Q: What does hybrid DFT (HSE06) give for the O(i)–Sn(Ga) complex in β-gallium(III) oxide (global-minimum configuration found for each charge state) (remark: not checked against measurements)?
A: The relaxation volume (charge -1, Fermi level at the valence band top) is 12.5 Å³, the relaxation volume (charge -1, Fermi level at the conduction band bottom) is 5.1 Å³, the slope of the formation energy with tensile biaxial strain in the (001) plane (charge -1, Fermi level at the valence band top) is -165 meV/% and the slope of the formation energy with tensile strain under uniaxial stress along [100] (charge -1, Fermi level at the valence band top) is 64 meV/%.

Task: estimate the DD-r2SCAN result for B on Si's site next to P on Si's site in 4H-SiC (space group P63mc) (in its lowest form at each charge) (remark: not checked against measurements).
Answer: relaxation volume (charge 0) -8.8 Å³, slope of the formation energy with tensile biaxial strain in the (001) plane (charge 0) 242 meV/%, slope of the formation energy with tensile strain under uniaxial stress along [100] (charge 0, minimum over orientations) 95 meV/% and slope of the formation energy with tensile strain under uniaxial stress along [100] (charge 0, maximum over orientations) 98 meV/%

Task: estimate the r2SCAN (VASP) result for Bi on Al's site at the coherent twin boundary on (111) in Al (space group Fm-3m).
Answer: relaxation volume (far from the fault) 18.9 Å³

Task: estimate the DD-r2SCAN result for B on Si's site next to interstitial O in zinc-blende SiGe (space group F-43m) (an ordered alloy, in its lowest form at each charge) (remark: not checked against measurements).
Answer: relaxation volume (charge -1, Fermi level at the valence band top) -4.3 Å³, relaxation volume (charge -1, Fermi level at the conduction band bottom) -1.7 Å³, slope of the formation energy with tensile biaxial strain in the (001) plane (charge -1, Fermi level at the valence band top, minimum over orientations) 20 meV/%, slope of the formation energy with tensile biaxial strain in the (001) plane (charge -1, Fermi level at the valence band top, maximum over orientations) 35 meV/%, slope of the formation energy with tensile strain under uniaxial stress along [110] (charge -1, Fermi level at the valence band top, minimum over orientations) -43 meV/% and slope of the formation energy with tensile strain under uniaxial stress along [110] (charge -1, Fermi level at the valence band top, maximum over orientations) 66 meV/%